Calculated properties

Q: What does DFT (r2SCAN) give for NiZrN2 [R-3m]?
A: The crystallographic density Dx is 6.95 g cm⁻³ and the cohesive energy is 5.92 eV atom⁻¹.

Q: What does r2SCAN+U give for Fe4W2O9 [C2/c]?
A: The crystallographic density Dx is 7.17 g cm⁻³.

Q: What does DFT (r2SCAN) give for CuFe5N4 [P1]?
A: The crystallographic density Dx is 6.24 g cm⁻³, the signed distance to the hull of all other phases (positive above) is 185 meV/atom and the cohesive energy is 4.58 eV atom⁻¹.

Q: What does DFT (r2SCAN) give for CaCuMgVSe4 [P-1]?
A: The crystallographic density Dx is 4.58 g cm⁻³, the signed distance to the hull of all other phases (positive above) is 83 meV/atom, the cohesive energy is 4.05 eV atom⁻¹ and the DOS(EF) is 0.21 per eV per atom.